| formula | symmetry | functional | remark | formation energy per atom [eV per atom] |
|---|---|---|---|---|
| orthorhombic Sc4O | #64 | MACE-MPA-0 (machine-learned potential) | - | -1.23 |
| tetragonal ZrCr2Al4 | #139 | r2SCAN-L | doubtful: it includes the strain energy of another functional's geometry | -0.28 |
| monoclinic ordered Fr2MgSe0.5S1.5 | #8 | DFT-HSE06 | - | -1.32 |
| BaRhPdBi2 | P21/m | SevenNet-0 (machine-learned potential) | - | -0.60 |
| tetragonal W5RuPt4 | #123 | DFT-r2SCAN | - | -0.14 |
| Sc8Te11Se | C2 | DFT-PBEsol | - | -1.27 |
| monoclinic ZnInGeAs3 | #8 | SOGGA | doubtful: it includes the strain energy of another functional's geometry | -0.09 |
| Fe2Ni3Al3 | Amm2 | DFT (LDA) | doubtful | -0.47 |
| triclinic ordered SnSe0.625S0.375 | #1 | PET-OMAD-S (machine-learned potential) | doubtful: it includes the strain energy of another functional's geometry | -0.45 |
| monoclinic ordered LaLuTeSe0.5S0.5 | #10 | DFT-HSE06 | - | -1.76 |
| orthorhombic WPd7Pt | #44 | PET-OMAD-S (machine-learned potential) | - | -0.17 |
| orthorhombic Nb3WMo2 | #74 | DFT-PBEsol | - | -0.10 |
| monoclinic BeZnHg3Te5 | #6 | PET-OMAD-S (machine-learned potential) | - | -0.18 |
| orthorhombic BaBi5 | #71 | DFT-HSE06 | doubtful: it includes the strain energy of another functional's geometry | -0.31 |
| cubic YRhPdZn | #216 | DFT (LDA) | doubtful: it includes the strain energy of another functional's geometry | -0.67 |
| monoclinic ordered Y2Hf0.5Zr0.5C3 | #12 | PET-MAD-S 1.6 (machine-learned potential) | - | -0.43 |